| formula | case | theory | remark | result |
|---|---|---|---|---|
| Zn_4/1T-HfS₂ (monolayer) | most stable 3D or vertical isomer | r2SCAN+rVV10 | - | shortest Zn-Zn distance in the cluster 2.37 Å; nearest-neighbor distance to a surface S atom 2.40 Å; overall charge state of the cluster from Bader charge analysis 1.25 e; cluster-projected net spin moment, Hirshfeld scheme 0.0 μB; adhesion energy relative to the free cluster frozen in its supported geometry (positive = bound) 2.40 eV |
| Zn_6 cluster on Ru(0001) fully covered with H occupying the fcc hollow sites | most stable 3D or vertical isomer | r2SCAN+rVV10 | - | shortest Zn-Zn distance in the cluster 2.40 Å; nearest-neighbor distance to a surface H atom 1.94 Å; overall charge state of the cluster from Bader charge analysis 1.64 e; cluster-projected net spin moment, Hirshfeld scheme 0.0 μB; adhesion energy relative to the free cluster frozen in its supported geometry (positive = bound) 5.86 eV |
| Zn2 cluster on Mo(110) | lowest-energy flat-lying configuration | r2SCAN+rVV10 | - | shortest Zn-Zn distance in the cluster 2.64 Å; nearest-neighbor distance to a surface Mo atom 2.58 Å; overall charge state of the cluster from Bader charge analysis -0.25 e; cluster-projected net spin moment, Hirshfeld scheme 0.0 μB; adhesion energy relative to the free cluster frozen in its supported geometry (positive = bound) 4.00 eV |
| a 6-atom Zn cluster on Ir(111) | lowest flat-lying form | r2SCAN+rVV10 | - | shortest Zn-Zn distance in the cluster 2.64 Å; nearest-neighbor distance to a surface Ir atom 2.54 Å; overall charge state of the cluster from Bader charge analysis 1.79 e; cluster-projected net spin moment, Hirshfeld scheme 0.0 μB; adhesion energy relative to the free cluster frozen in its supported geometry (positive = bound) 12.05 eV |
| InP(110)-supported Zn_4 cluster (bare support) | lowest-energy flat-lying configuration | r2SCAN+rVV10 | the flat form isn't level | shortest Zn-Zn distance in the cluster 2.52 Å; nearest-neighbor distance to a surface P atom 2.37 Å; overall charge state of the cluster from Bader charge analysis 0.70 e; cluster-projected net spin moment, Hirshfeld scheme 0.0 μB; adhesion energy relative to the free cluster frozen in its supported geometry (positive = bound) 4.09 eV |